Computed values

With r²SCAN+rVV10, we obtain for a Pca2_1 ZrO2 (010) slab in vacuum (6 cation layers) (polar axis along c, 1 O per surface replaced by 2 Cl each, per 27 Å² cell) (remark: not checked against measurements; the k-mesh can miss a band edge) an electron affinity from the bulk CBM, averaged over both surfaces of 4.53 eV.
Calculations on a Pca2_1 HfO2 (101) slab in vacuum (7 cation layers) (c as the polar axis, unpassivated) with r²SCAN+rVV10 (remark: not checked against measurements; it may have no barrier to the lower form; only metastable; the k-mesh can miss a band edge) yield an Eea relative to the bulk conduction-band edge (positively polarised face) of 0.71 eV and an electron affinity E_vac − EC (bulk EC, surface with negative bound polarization charge) of 3.01 eV.
Calculations on a substrate-free brookite-type TiO2 film ((100) orientation, 6 cation layers) (orientation given in the axes of a 9.2 × 5.4 × 5.1 Å cell, both faces clean) with one-shot HSE06 on r²SCAN+rVV10 orbitals and geometries (remark: not checked against measurements; one-shot gaps come out too wide in this compound; the k-mesh can miss a band edge) yield an electron affinity from the bulk CBM, averaged over both surfaces of 4.47 eV.
With r²SCAN+rVV10, we obtain for a free-standing (101) film of 5 cation layers cut from tetragonal (P42/nmc) Hf0.5Zr0.5O2 (indexed on a 3.6 × 3.6 × 5.2 Å cell, Hf and Zr in alternate planes, with 2 × (O replaced by NH) on each face per 45 Å² cell) (remark: not checked against measurements; sensitive to the arrangement of H; the k-mesh can miss a band edge) an E_vac − E_CBM(bulk) at the surface with the higher vacuum level of 1.89 eV and an electron affinity χ of the lower-E_vac face, referenced to the bulk conduction band minimum of 1.85 eV.
With one-shot HSE06 on r²SCAN+rVV10 orbitals and geometries, we obtain for a free-standing rock-salt (Fm-3m) ZnO(110) slab with 10 cation layers (bare surfaces) (remark: not checked against measurements; the k-mesh can miss a band edge) an electron affinity from the bulk CBM, averaged over both surfaces of 3.84 eV.
Calculations on a free-standing (100) film of 6 cation layers cut from rutile (P42/mnm) SnO2 (2×1 cell, with 1 × (O replaced by 2 Cl) on each face per 30 Å² cell) with r²SCAN+rVV10 (remark: not checked against measurements; the k-mesh can miss a band edge) yield an electron affinity from the bulk CBM, averaged over both surfaces of 6.95 eV.
With r²SCAN+rVV10, we obtain for a (001) slab in vacuum with 6 cation layers cleaved from bulk θ-Al2O3 (space group C2/m) (orientation given in the axes of a 11.8 × 2.9 × 5.6 Å cell, both faces clean) (remark: not checked against measurements; it may have no barrier to the lower form; only metastable; the k-mesh can miss a band edge) an electron affinity from the bulk CBM, averaged over both surfaces of 2.59 eV.
Calculations on a free-standing (110) film of 5 cation layers cut from α-PbO2-type (Pbcn) GeO2 (indexed on a 4.3 × 5.3 × 4.8 Å cell, bare) with r²SCAN+rVV10 (remark: not checked against measurements; the k-mesh can miss a band edge) yield an electron affinity from the bulk CBM, averaged over both surfaces of 5.55 eV.
With HSE06 on r²SCAN+rVV10 geometries, we obtain for an isolated slab of 4 cation layers cleaved from bulk α-Ga2O3 (corundum, R-3c) along the (0001) plane (orientation given in the axes of a 5.0 × 5.0 × 13.4 Å cell, both faces clean) (remark: not checked against measurements; the k-mesh can miss a band edge) an electron affinity from the bulk CBM, averaged over both surfaces of 3.15 eV.